Calculated properties

| compound | space group | case | theory | remark | E_vac − E_VBM [eV] |
|---|---|---|---|---|---|
| TlHgCl3 (010) surface | #62 | 8.6 Å film | GGA-PBEsol | - | 6.69 |
| Tl2ReCl6 (111) surface | #225 | 22.5 Å film | HSE | not the ground state | 6.81 |
| In2SnS (110) surface | #122 | 8.8 Å film | r²SCAN+D3(BJ)-ATM | - | 4.75 |
| KNaPdSe2 | Cmc21 | (110) surface, 3.6 Å film | r²SCAN | - | 3.53 |
| RbGeVCl6 (11-20) surface | #149 | 6.5 Å film | HLE16 | - | 7.78 |
| MgS (10-10) surface | #186 | 10.4 Å film | HSE06@PBE | - | 5.02 |
| Rb2MnI6 (111) surface | #225 | 12.8 Å film | HISS | - | 6.37 |
| Hg2ZnS3 (010) surface | #36 | 3.5 Å film | r²SCAN+D3(BJ)+SOC | - | 5.75 |
| In4PAs3 (110) surface | #31 | 8.3 Å film | GGA-PBEsol | - | 4.92 |
| MgCd2Hg2S5 (100) surface | #44 | 8.2 Å film | HSE | - | 6.36 |
| KCuS (001) surface | #62 | 6.2 Å film | PBEsol+D3 | - | 3.02 |
| Ga2AlPAs2 (010) surface | #44 | 4.0 Å film | GGA-PBEsol | - | 5.38 |